Simulation summary

When LiSc4Co2 (R-3m) is calculated with hybrid DFT (HSE06) (remark: doubtful: it relaxed to a cell whose proportions differ from the given one's by over 8%), the K_0 is 82 GPa.

We ran DFT-PBEsol on Bi₃In₃ZrTe₈ (R-3m, #166) and found that its K_0 is 33 GPa.

When RbCN (Pmmn, #59) is calculated with hybrid DFT (HSE06), the K_0 is 14 GPa.

When AgAlO₂ (R-3m, #166) (on the lattice of AgGaO2) is calculated with SevenNet-0 (machine-learned potential), the K_0 is 106 GPa.

We ran SevenNet-l3i5 (machine-learned potential) on Fe₇Ni₂ (P-3m1, #164) and found that its K_0 is 93 GPa.

When MnNi4Ge6 (I-42m) is calculated with SevenNet-l3i5 (machine-learned potential), the K_0 is 109 GPa.

We ran hybrid DFT (HSE06) on Ti₂Au₂AlGa (P-4m2, #115) and found that its K_0 is 134 GPa.

When Al₄SnSb₂Se (I-42m, #121) is calculated with MACE-MPA-0 (machine-learned potential), the K_0 is 52 GPa.

When CdAlPS (R3m, #160) is calculated with PET-OMAD-S (machine-learned potential), the K_0 is 72 GPa.

When HfZrO₄ (Pm, #6) is calculated with HSEsol, the K_0 is 258 GPa.

We ran PET-OMat-S (machine-learned potential) on K₂LiMoO₃F₃ (R3, #146) and found that its K_0 is 35 GPa.

When CdMg₇S₆Se₂ (P3m1, #156) is calculated with DFT-PBEsol, the K_0 is 56 GPa.